## wurtzite zinc oxide, Al_Zn defect, in its lowest form at each charge
DD-r²SCAN results
remark: not checked against measurements
relaxation volume of the defect with charge +1, electron chemical potential at the VBM: -2.1 Å^3
relaxation volume for q = +1, E_F at the CBM: 0.4 Å^3
formation energy shift per percent of tensile biaxial (001) strain, q = +1, at E_F = E_V: 7 meV/%
strain coefficient of the formation energy for uniaxial stress along [100], tension positive, charge state q = +1, E_F = VBM: 2 meV/%